Computed values

We ran CCSD(T)//ωB97X-D3(BJ) on gaseous Ru(NH2) (name: amidoruthenium) (remark: not checked against measurements; a ground state's spin is unsure) and found that its adiabatic electron affinity is 0.91 eV and its E(neutral) − E(anion) at the anion's equilibrium geometry is 0.92 eV.
When the reaction C4H12NOSi* + H* → C4H13NOSi at a full inhibitor layer of bis(dimethylamino)dimethylsilane (bound by SiMe2(NMe2)2 + H* → SiC4H12N* + C2H7N; 1.4 per nm²) on Cu₂O(100) surface bearing 5.6 bridging OH groups per nm², representing the native oxide of copper (1.43 nm² cell) is calculated with r²SCAN+rVV10 (remark: the saddle may be that of another motion), the H–O separation at the saddle point for the bond that forms is 0.97 Å, the d_TS(O–H) of the bond cleaved in the reaction is 3.37 Å, the O-Cu interatomic distance at the TS geometry (shorter of two bonds broken in the reaction) is 2.07 Å, the longer of the two scissile O–Cu bond lengths in the TS geometry is 3.16 Å, the minimum possible magnitude of the transition state's imaginary frequency is 65 1/cm and the zero-point vibrational energy correction to the reaction barrier is -0.02 eV.
We ran r²SCAN ΔSCF on an O atom (neighbours Ga at 1.83 Å (which has 4 O), Zn at 1.92 Å (4 O), Zn at 1.98 Å (4 O)) in amorphous In-Ga-Zn oxide (In:Ga:Zn = 1:1:4) (defect-free, quenched sample 2) (remark: not checked against measurements; a learned potential made the glass) and found that its oxygen 1s core-level binding energy minus its mean value in the film without defects is -0.05 eV.
We ran rev-vdW-DF2 on r²SCAN+rVV10 geometries on the reaction P=O + NH3 → P(NH2)-OH of one molecule with one P=O bond in Si₃₂P₄O₇₄ supercell representing PSG with Si/P = 8 (at one 1.45 Å bond picked for a low transition state, with the attacked P bonded to 4 O, and the double bond's O to 1 P) (remark: barely checked against measurements; the glass is a bond-switching model; other bonds change too; probably about 0.2 eV too low, to judge by coupled cluster on molecules; includes the molecule's move from another atom, where it may react more easily) and found that its barrier height from the molecule's lowest-energy configuration adjacent to the bond is 1.51 eV.
We ran scalar-relativistic r²SCAN on an isolated pair of neutral Mg and Au atoms (lowest electronic state found, spin-unrestricted) and found that its S² expectation value at an internuclear distance of 0.25 Å is 0.76, its S² expectation value at an internuclear distance of 0.3 Å is 3.75, its S² expectation value at an internuclear distance of 0.35 Å is 3.75, its S² expectation value at an internuclear distance of 0.4 Å is 0.76, its S² expectation value at an internuclear distance of 0.45 Å is 3.76 and its S² expectation value at an internuclear distance of 0.5 Å is 3.76.
When polar orthorhombic (Pca21) HfO₂ ((101) film at -1% biaxial strain, uniform polarization reversal with oxygen crossing the cation planes, through Pbcm) is calculated with r²SCAN+rVV10, the mean anion displacement relative to the cations is 0.674 Å and the path-averaged Z* per anion is -2.04 e.
We ran r2SCAN meta-GGA on an unsupported Ø 0.57 nm nanowire with [100] axial orientation, made of RuSi (space group Pm3̄m) (6 atoms per repeat, as Ru3Si3, 300 K, current along the wire) (remark: not checked against measurements) and found that its Sharvin conductance is 2.49 G₀, its ballistic conductance per unit cross-sectional area is 0.758 ×10¹⁵ S/m², its ballistic conductance per unit area relative to bulk is 1.75 and its bulk-normalized conductivity (CRTA, same τ as bulk) is 0.847.
We ran LAK on r²SCAN geometries on an O atom (bonded to 3 Ga; 3.54 Å from the defect) at an O vacancy (charge 0; the missing O was bonded to 3 Ga; nearest metals Ga at 1.4 Å, Ga at 1.6 Å, Ga at 2.1 Å, Ga at 3.0 Å and Ga at 3.4 Å) in glassy Ga₂O₃ (remark: such values missed their lab check; a learned potential made the glass) and found that its ¹⁷O NMR quadrupolar coupling parameter C_Q is 4.40 MHz.
When Nb impurity in Si₂Ti (space group Fddd) (rich limits set by the pure elements or spontaneous vacancies, ignoring other compounds) is calculated with PBEsol on r²SCAN geometries (remark: not checked against measurements; a lower, disordered structure isn't counted; this route is in doubt), the equilibrium activation energy for diffusion by the interstitial mechanism, relative to its most stable site (Ti-rich limit) is 4.46 eV and the equilibrium activation energy for diffusion by the interstitial mechanism, relative to its most stable site (Si-rich limit) is 6.47 eV.
We ran DD-PBE0 on HSE06 geometries on a zinc substitutional paired with an arsenic substitutional in c-Si (charge +1, spin 1, about C3v symmetry, nucleus: Si with 3 Si at 2.33 to 2.35 Å and 1 Zn at 2.44 Å, 2.44 Å from the atom with the most spin, mean of 3 alike) (remark: the ground state is unsure; probably depends on the cell's size) and found that its net unpaired spin inside the atomic Voronoi polyhedron is 0.169 electrons.
When thermal ALD of NiAl on Al/Ni-terminated NiAl(110) from Ni(EtCp)2, then AlI3, then H2 (doses: 10 Pa for 2 s then 100 Pa for 10 s then 100 Pa for 10 s, with 5 s purges) is calculated with a mean-field microkinetic model on rev-vdW-DF2 (worse than guessing on published processes) (remark: this model missed its lab check; growth from the precursor alone may be false; the model has no sink for the precursor's carbon, so any that stays limits growth; no growth of NiAl, with solid C favoured; that may be false, as this functional puts deposition too far uphill), the net areal density of Al atoms added per cycle at 100 °C is 0.00 atoms/nm² and the net areal density of Ni atoms added per cycle at 100 °C is 0.00 atoms/nm².
When GaEt3 adsorbed on α-quartz SiO2(0001) with 9.7 geminal silanols per nm² (coverage 0.70 per nm², intact) is calculated with r²SCAN+rVV10, the substrate deformation energy E_def,sub is 0.08 eV, the molecular deformation energy on adsorption is 0.10 eV, the adsorbate-surface interaction energy E_int at the adsorbed geometry is -1.10 eV and the E_c^nl contribution to E_ads is -0.50 eV.
When a lead substitutional on gallium in hexagonal GaN is calculated with r2SCAN meta-GGA (remark: this charge state isn't settled), the Pb–N nearest-neighbour bond length for charge -1 is 2.26 Å and the Δr(Pb) from the lattice site, q = -1 is 0.17 Å.
We ran LDA on r²SCAN+rVV10 geometries on a substrate-free ZrO₂ film 5 cation layers thick, cut parallel to the (211) plane of the antipolar Pbca crystal (indexed on a 10.1 × 5.3 × 5.1 Å cell, at +3% biaxial strain, bare) (remark: not checked against measurements) and found that its surface energy σ (mean of both faces, relative to the equally strained crystal) is 1.38 J/m^2, its E − E_bulk(monoclinic P21/c, unstrained) is 551.3 meV per cation, its excess energy of the equally strained parent bulk over the zero-strain bulk monoclinic polymorph (P21/c) is 134.3 meV per cation and its magnitude of the vacuum-level offset between the two faces is 0.00 eV.
When interstitial O in amorphous Ga-Zn oxide (Ga:Zn = 5:1) (at a site where it rests at charge 0 as a peroxide ion, with O bonded to Ga at 2.06 Å, Ga at 2.07 Å, and O bonded to Ga at 1.93 Å, Ga at 2.06 Å) is calculated with r2SCAN meta-GGA (remark: a learned potential made the glass; not checked against measurements, and a related check on crystals missed; a single hole may be bound too weakly; one site in one model), the (0/−1) defect level below the bottom of the conduction band is 1.05 eV, the (−1/−2) defect level below the bottom of the conduction band is 1.76 eV, the (0/−1) defect level above the top of the valence band is 1.07 eV and the (−1/−2) defect level above the top of the valence band is 0.36 eV.
When a hydrogen interstitial paired with a silicon substitutional on gallium in zinc-blende AsGa (charge 0, C3v symmetry, local vibrational mode: the highest of 3, mainly a stretch of Si-H) is calculated with HSE06 at r²SCAN's lattice, the harmonic vibrational frequency (64-site supercell, single k-point) is 1900 1/cm.
We ran rev-vdW-DF2 on adsorbed SiI₄ on the silicon-terminated (210) surface of TiSi (indexed with b < c < a) (remark: an adsorbate has partly split; some starts fell apart, so it may be short-lived) and found that its ΔZPE of adsorption is -0.02 eV, its net Bader charge of the adsorbate is -1.23 e, its change in work function due to adsorption of one adsorbate per 0.97 nm² is 0.19 eV and its harmonic ν_max of the adsorbate is 254 1/cm.
We ran r²SCAN+rVV10 with HSE06 band edges on a zinc interstitial in ordered In₀.₇₅Al₀.₂₅As (space group P4̄3m) (an ordered alloy, with the pure elements as reservoirs) (remark: a lower state may be missing; not checked against measurements) and found that its formation energy ΔE_f with the Fermi level at the center of the bandgap is 1.06 eV and its most stable charge state with the Fermi level at midgap is 2 e.
When a Zr atom (bonded to 6 O at 2.05 to 2.46 Å; 2.1 Å from the defect's centre; 3.6 Å into the orthorhombic Hf0.5Zr0.5O2 from the interface) at an O vacancy (charge -2; 1.8 Å into the orthorhombic Hf0.5Zr0.5O2 from the interface) in a stack of amorphous SiO₂ with an orthorhombic Hf₀.₅Zr₀.₅O₂(100) overlayer is calculated with PBEsol ΔSCF on HSE06 geometries (remark: atoms' shifts narrowly missed their lab check; one small model of the interface; the alloy is an ordered stand-in), the core-level Zr 3d binding-energy shift (relative to the mean line inside the orthorhombic Hf0.5Zr0.5O2 without the defect) is -2.15 eV, the initial-state part of the Zr 3d shift (relative to the mean line inside the orthorhombic Hf0.5Zr0.5O2 without the defect) is -1.42 eV and the final-state part of the Zr 3d CLS vs. the mean line in the interior of defect-free o-Hf₀.₅Zr₀.₅O₂ is -0.73 eV.
We ran LC-ωPBE on a near-interface Ge dangling bond backed by three Ge, GeO₂ on Ge(001) (0.9 Å into the Ge from interface 1, total charge 0, reaction: Ge• + H2 → Ge-H + H) (remark: one path at one site in one model; not checked against measurements) and found that its E_IS relative to neutral DB + H₂(g) is 0.13 eV, its apparent activation energy relative to the separated neutral dangling bond and gas-phase H₂ is 1.42 eV, its E_FS relative to neutral DB + H₂(g) is 1.31 eV and its E(separated products) − E(separated reactants) is 1.23 eV.
We ran HSE06 hybrid DFT on missing O atom with H added, near the boundary of amorphous SiO₂ on amorphous InGaZnO₄ (model 2) (5.7 Å into the amorphous SiO2 from interface 1) (remark: one site in one model; one charge is only metastable; this method missed its lab check) and found that its +1/0 trap level above the valence band edge of amorphous InGaZnO₄ is 3.21 eV.
When a missing magnesium atom in rock-salt MgO (charge +2, spin 2, about D4h symmetry, nucleus: Mg with 6 O at 2.06 to 2.11 Å, 4.74 Å from the atom with the most spin, mean of 2 alike) is calculated with HSE06 hybrid DFT (remark: HSE06, which gave the structure, may spread the hole too far), the magnesium-25 quadrupole coupling constant eQV_zz/h is -1.39 MHz, the EFG asymmetry (V_xx − V_yy)/V_zz is 0.00, the net unpaired spin inside the atomic Voronoi polyhedron is 0.002 electrons, the integrated s spin density inside the atomic PAW sphere is -0.001 electrons and the N_d↑ − N_d↓ in the atom's PAW sphere is 0.001 electrons.
We ran harmonic transition-state theory on optB88-vdW//rev-vdW-DF2 on the reaction CNC(CH2)NC* → CH2CNC* + CN* on Co/Si-terminated CoSi(100) (remark: the same calculation in rev-vdW-DF2 missed its lab check on barriers) and found that its log10(k_1/s⁻¹), forward step, T = 200 °C is 0.9, its log10(k_1/s⁻¹), forward step, T = 300 °C is 2.9, its log10(k_1/s⁻¹), forward step, T = 400 °C is 4.3 and its log10 of the reverse rate coefficient in s⁻¹ per surface site at 300 °C, for unit coverages of the reacting species is 2.3.
When Ir(EtCp)(chd) adsorbed on Ir(111) precovered with 7.4 O per nm² (1.61 nm² cell, chd: 1,3-cyclohexadiene) is calculated with optB88-vdW//rev-vdW-DF2 (remark: the same calculation in rev-vdW-DF2 missed its lab check on clean surfaces; includes a transfer of charge that depends on the cell, and is probably overstated; an adsorbed state may be short-lived; it binds differently on the clean surface), the ΔΔE_ads vs. clean surface (positive = weaker binding) is -0.06 eV.